Calculated properties

Compound	Symmetry	Method	Remark	Mixing enthalpy with respect to P63/mmc Cu3In and P63/mmc Ni3In [meV/atom]
CuNi2In	Cmcm	WC	doubtful: it includes the strain energy of another functional's geometry	-26.91